Calculated properties

r²SCAN run on orthorhombic Mo₂W₃V₃ [Immm] finished: enthalpy of formation = -0.10 eV atom⁻¹
r2SCAN+SOC run on trigonal W₂Nb [P3̄m1], (101̄0) slab, 15.6 Å slab (remark: doubtful: it includes the strain energy of another functional's geometry) finished: surface energy per unit area = 3.54 J m⁻²
r²SCAN run on tetragonal PdTa [P4/nmm], Ta-site vanadium, substitution level 1/16 finished: a-axis lattice constant = 3.277 Å, c-axis lattice parameter = 6.058 Å, average nearest-neighbor distance at the 14-coordinate dopant site = 2.939 Å, change in average atomic volume = -0.773 %
LDA run on BaCa2Ti2H14 [I4/mmm], neutral H vacancy (2-fold site), 38-atom cell finished: net spin magnetisation per cell = 1 Bohr magnetons, max. atomic spin moment ms = 0.509 Bohr magnetons
r²SCAN run on CuAl2-type Ta2Ni [I4/mcm], Ti substituting for Ni, 1 in 8 finished: N(E) within ~0.4 eV of EF = 0.872 states/eV per atom
r2SCAN-L run on triclinic NaTePO₅ [P1̄] finished: CBM effective mass = 1.33 mₑ
vdW-DF-C09 run on orthorhombic LaBaNO [Pmc2₁], neutral interstitial F atom (Fᵢ), calculated in a cell of 32 atoms finished: calculated highest occupied to lowest unoccupied eigenvalue gap = 0.000 eV
LDA run on rhombohedral InKCl₃ [R3̄] (remark: doubtful: it includes the strain energy of another functional's geometry) finished: enthalpy of formation = -1.56 eV atom⁻¹
HSE06 run on hexagonal perovskite NiBaO₃, O-site Ge (Ge_O), substitution level 1/18 (remark: doubtful: it includes the strain energy of another functional's geometry) finished: substitution energy E_sub = 1.37 eV
HSEsol run on trigonal Sn₇Ge₄Si [P3m1], neutral vacant Ge site (Va_Ge) (site 3 of 4), calculated in a cell of 36 atoms finished: N(E) within ~0.4 eV of EF = 0.188 states/eV per atom
r2SCAN+SOC run on Ti3TaC2 [P63/mmc], P substituting for C, 1 in 16 finished: N(E) within ~0.4 eV of EF = 0.595 states/eV per atom
r2SCAN+rVV10 run on tetragonal Co₂RuW [P4/mmm], neutral W-on-Ru antisite defect (W_Ru), 32-atom host supercell, chemical potentials taken from the elemental phases finished: ΔEf = 0.72 eV
WC run on monoclinic RuLiO₃ [C2/m], O-site N (N_O) (site 2 of 2), 16.7% N doping finished: N(E) within ~0.4 eV of EF = 0.471 states/eV per atom
PBEsol run on tetragonal GaPdRuZr [I4̄m2] finished: second-order elastic constant C13 = 161.3 GPa, second-order elastic constant C33 = 255.0 GPa, second-order elastic constant C44 = 79.27 GPa, Hill-averaged Poisson ratio = 0.346, longitudinal acoustic velocity (polycrystalline average) = 5.302 km s⁻¹, transverse acoustic velocity vT in polycrystalline form = 2.574 km s⁻¹
HSE06 run on tetragonal Au₄La [I4/mmm], (001) slab, 4.8 Å slab (remark: doubtful) finished: E_vac − EF = 3.97 eV
PET-OMat-S (machine-learned potential) run on TaCo4Al3 [I4/mmm] finished: K0 = 178 GPa
LAK run on monteponite (CdO) finished: N(E) within ~0.4 eV of EF = 0.122 states/eV per atom
PBEsol run on monoclinic LiCO₂ [P2₁/c], neutral vacant O site (Va_O) (site 1 of 2), calculated in a cell of 32 atoms finished: average nearest-neighbor outward relaxation at the defect site = -0.282 Å, largest displacement of a host atom = 0.286 Å
r²SCAN run on monoclinic AuCoHf₂ [P2₁/m], (001) slab, 12.2 Å slab finished: N(E) within ~0.2 eV of EF = 0.592 states/eV per atom
r2SCAN+SOC run on trigonal Y₂Ge [P31m], Ge-site Al (Al_Ge) (site 2 of 2), substitution level 1/9 (remark: doubtful: it includes the strain energy of another functional's geometry) finished: substitution energy E_sub = 1.36 eV
HSE06 run on trigonal BiMgBaH [P3m1] finished: enthalpy of formation = -0.76 eV atom⁻¹
r²SCAN run on orthorhombic ordered Zr₀.₅Ti₀.₅Si [Pmn2₁], (100) slab, 7.4 Å slab finished: E_vac − EF = 3.71 eV
PBEsol run on monoclinic ordered GaP₀.₄As₀.₄Sb₀.₂ [Cm] finished: CBM effective mass = 0.05 mₑ
r2SCAN+SOC run on tetragonal Zn₄ScLa₃ [P4/mmm], Sc-site Ti (Ti_Sc), substitution level 1/4 finished: N(E) within ~0.4 eV of EF = 0.927 states/eV per atom
HSE06 run on monoclinic FeMn₂ [C2/m], (100) slab, 4.3 Å slab finished: calculated Eg = 0.00 eV
LDA run on tetragonal TaCrF₆ [P4/mmm] finished: net spin moment = 0.34 μB/atom
HSEsol run on monoclinic CuSbSeTe [C2/m] finished: calculated Eg = 0.77 eV
HSE06 run on corundum (Al₂O₃), Al-site P (P_Al), substitution level 1/16 finished: calculated largest gap near EF = 4.861 eV, calculated highest occupied to lowest unoccupied eigenvalue gap = 4.861 eV [measured: undoped Al2O3 (sapphire, R-3c): band gap 9.0 eV (300 K)]
r²SCAN run on monoclinic Pd₅Se₂ [C2/c], (001) slab, 10.9 Å slab finished: mean NN distance = 2.431 Å, slab thickness between the outermost nuclei = 10.59 Å, min. internuclear distance = 2.361 Å
MACE-MPA-0 (machine-learned potential) run on tetragonal ordered TaW₀.₅Mo₁.₅N₂ [P4mm], (110) slab, 8.5 Å slab finished: surface energy per unit area = 1.87 J m⁻²
r²SCAN run on monoclinic Fe₂Y₃Ge₇ [P2/m] finished: a-axis lattice constant = 4.182 Å, unit-cell edge length b = 4.211 Å, c-axis lattice parameter = 12.64 Å
MACE-MPA-0 (machine-learned potential) run on FeCoNi5Pt [Immm] finished: K0 = 219 GPa